Within PET-OMat-S (machine-learned potential), NbIrGe [P-42m] is found to have an E_form of -0.4 eV atom⁻¹. KNa3I4 [Cmmm] was studied in PBEsol, where its E_form equals -1.5 eV atom⁻¹. Within RPA@r²SCAN, Ba2H3Br [P-3m1] is found to have an E_form of -1.2 eV atom⁻¹. Within BEEF-vdW, Ca2PtO4 [Cmmm] is found to have an E_form of -2.1 eV atom⁻¹.